Simulation summary

transition-state theory on optB88-vdW//r²SCAN+rVV10 (no better than guessing on published processes) gives the initial uptake of HfCl4 after the inhibitor iodoethane (100 Pa; a full layer wherever it stays) on bare W(110) versus amorphous Si3N4 with surface densities of 4.3 nm⁻² NH2 and 4.3 nm⁻² NH (precursor pressure of 10 Pa) (remark: r2SCAN+rVV10 missed its lab check on sticking probabilities; first steps on ideal surfaces, not a film's selectivity; one patch of a glass that a learned potential made; the limits are for a further step that takes 1 s or no time; the slab has a lower form; this approach missed its lab check on selectivity; uptake on Si3N4 may be too high; uptake on W(110) is rough) a lower limit of log10 of the uptake rate on W(110) over that on Si3N4 (150 °C) of -14.9, a lower limit of log10 of the uptake rate on W(110) over that on Si3N4 (250 °C) of -15.5, a lower limit of log10 of the uptake rate on W(110) over that on Si3N4 (350 °C) of -15.8, a upper limit of log10 of the uptake rate on W(110) over that on Si3N4 (150 °C) of -2.0, a upper limit of log10 of the uptake rate on W(110) over that on Si3N4 (250 °C) of -2.5 and a upper limit of log10 of the uptake rate on W(110) over that on Si3N4 (350 °C) of -2.7.